Computed values

We ran PBEsol on the monoclinic cadmium zinc oxide CdZnO2(010) surface (Cm) (6.8 Å slab) and found that its surface formation energy is 0.85 J/m^2.
When the monoclinic indium aluminum gallium phosphide In2AlGaP4(010) surface (Cm) (4.0 Å slab) is calculated with PBE, the surface formation energy is 0.53 J/m^2.
When the tetragonal Co-Ni-Al compound CoNi4Al5(110) surface (P4/mmm) (6.0 Å slab) is calculated with r2SCAN (remark: doubtful: it includes the strain energy of another functional's geometry), the surface formation energy is 1.91 J/m^2.
We ran SevenNet-0 (machine-learned potential) on the orthorhombic Mg-Pb compound MgPb(100) surface (Pmma) (16.0 Å slab) and found that its surface formation energy is 0.26 J/m^2.
When the tetragonal GeS2(110) surface (I-42d) (11.8 Å slab) is calculated with r2SCAN (remark: doubtful: it includes the strain energy of another functional's geometry), the surface formation energy is 0.59 J/m^2.
When the (11-20) surface of SnGeSTe (R3m) (8.2 Å film) is calculated with PBE (remark: doubtful: it includes the strain energy of another functional's geometry), the surface formation energy is 0.15 J/m^2.
When the orthorhombic lithium gallium sulfide LiGaS2(100) surface (Pna2_1) (9.8 Å slab) is calculated with LDA (remark: doubtful: it includes the strain energy of another functional's geometry), the surface formation energy is 0.62 J/m^2.
We ran PBEsol on the monoclinic GaAl3As3Sb(010) surface (Cm) (10.2 Å slab) (remark: doubtful: it includes the strain energy of another functional's geometry) and found that its surface formation energy is 0.71 J/m^2.
We ran RPBE on the monoclinic gallium niobium oxide GaNbO4(100) surface (C2/m) (11.9 Å slab) (remark: doubtful: it includes the strain energy of another functional's geometry) and found that its surface formation energy is 0.92 J/m^2.
When the C11b FeAl2(100) surface (5.9 Å slab) is calculated with MEAM (force field), the surface formation energy is 1.52 J/m^2.
When the rhombohedral magnesium zinc selenide MgZnSe2(10-10) surface (R-3m) (7.7 Å slab) is calculated with revPBE+D3(BJ) (remark: doubtful: it includes the strain energy of another functional's geometry), the surface formation energy is 1.11 J/m^2.
When the rhombohedral magnesium zinc oxide MgZnO2(11-20) surface (R3m) (6.5 Å slab) is calculated with rigid-ion Morse (force field), the surface formation energy is 1.28 J/m^2.